First-principles data

monoclinic SnSi<sub>3</sub>O<sub>8</sub> (space group P2/m), on the lattice of GeSi3O8 by rSCAN -> calculated smallest direct gap 4.676 eV
SnSiO4 (space group F-43m) by HSEsol -> calculated smallest direct gap 4.851 eV